Simulation summary

According to MACE-MPA-0 (machine-learned potential), Ti3MoAl4 (space group C2) (remark: doubtful: the cell is unstable against strain in DFT) has a bulk modulus of 133 GPa.
At the rev-vdW-DF2 level, SSe$_2$Sn$_2$Te (space group P3m1) shows a bulk modulus of 32 GPa.
According to N12, Sr2AlVO6 (space group Fm-3m) has a bulk modulus of 187 GPa.
At the DFT-PBEsol level, F$_3$Rh (space group R-3c) shows a bulk modulus of 64 GPa.
According to SevenNet-l3i5 (machine-learned potential), CGe$_9$ (space group R3m) has a bulk modulus of 66 GPa.
According to PET-OMat-S (machine-learned potential), MoN$_2$Ti$_3$ (space group Imm2) has a bulk modulus of 180 GPa.
At the DFT-PBEsol level, Ca3La3As2PS3 (space group Cm) shows a bulk modulus of 62 GPa.
At the PET-OMat-S (machine-learned potential) level, AsHgLiMg (space group F-43m) shows a bulk modulus of 48 GPa.
According to PET-MAD-S 1.6 (machine-learned potential), InPd$_3$ (space group P6$_3$/mmc) has a bulk modulus of 136 GPa.
According to DFT-PBEsol, CaCl$_2$ (space group Fm-3m) has a bulk modulus of 44 GPa.
According to PET-OMat-S (machine-learned potential), AgHgInS3 (space group Cm) has a bulk modulus of 50 GPa.
According to MACE-MPA-0 (machine-learned potential), Hg3SSe2 (space group Cc) has a bulk modulus of 42 GPa.